Simulation summary

Calculations on CdCsLaTe3 (space group Cmcm) with r²SCAN+rVV10 yield an isochoric specific heat at 298 K of 0.192 J/(g K).
Calculations on apatite-type ClO12P3Sr5 with r2SCAN yield a highest phonon frequency of 1102 cm-1, a mean phonon frequency of 406 cm-1, a Debye temperature of the mean phonon frequency of 780 K, a widest phonon gap of 344 cm-1, a zero point energy of 75.6 meV/atom and an isochoric specific heat at 298 K of 0.499 J/(g K).
Calculations on Cu2O4Zn (space group I41/amd) with r2SCAN (remark: without LO-TO splitting) yield a highest zone-center phonon of 696 cm⁻¹.
With r2SCAN, we obtain for Ta3Se4 (space group P63/m) a rms displacement along one axis at 0 K (Ta) of 0.029 Å and a rms displacement along one axis at 0 K (Se) of 0.037 Å.